According to r²SCAN, the (011) surface of Sc3RuRh2Ge3 [Amm2] (ending in half a plane of Ge over Sc, Sc, Ge and Ru) has a vacuum work function of 3.98 eV.
According to r²SCAN, the (111) surface of NbCoIrZn [F-43m] (ending in Co over Nb) has a vacuum work function of 4.37 eV.
According to r²SCAN, a (010) slab of RuB2-type osmium diboride (terminated by B over B) has a vacuum work function of 4.62 eV.
According to r²SCAN, the (103) surface of CaPd2Si2 [I4/mmm] (ending in Pd over Si) has a vacuum work function of 3.90 eV.
According to r²SCAN, the (0001) surface of alpha-MnAs [P63/mmc] (ending in half a plane of As over Mn) has a vacuum work function of 5.03 eV.
At the r²SCAN level, a (023) slab of InV₂O₅ [Cmcm] (terminated by O over O, O, O, In and V₂O) shows a vacuum work function of 4.29 eV.
According to r²SCAN, a (101) slab of D023 MnPd₃ (terminated by Pd over Pd, Pd, Pd and Pd) has a vacuum work function of 4.80 eV.
At the r2SCAN+rVV10 level, a (170) slab of BaSrZn₃ [Cmcm] (terminated by Zn (out of SrZn) over Ba (out of BaZn), Zn, Zn (out of BaZn), Zn (out of SrZn), Sr (out of SrZn) and BaZn) shows a vacuum work function of 2.83 eV.
According to r²SCAN, the (1-11) surface of V9O17 [P-1] (ending in 2 O (out of VO3) over half a plane of O, VO (out of V2O), V, V2O, O, 2 O, O, VO2 (out of VO3) and V) has a vacuum work function of 5.47 eV.
At the r²SCAN level, a (001) slab of AgCu₃F₉ [P2₁/m] (terminated by F over Cu₂F) shows a vacuum work function of 7.48 eV.
According to r²SCAN, a (101̄0) slab of CaAgP [P6̄2m] (terminated by CaAgP over Ag) has a vacuum work function of 3.00 eV.
According to r²SCAN, the (111) surface of Pd16S7 [I-43m] (ending in 3 Pd over 3 S and 9 Pd) has a vacuum work function of 5.11 eV.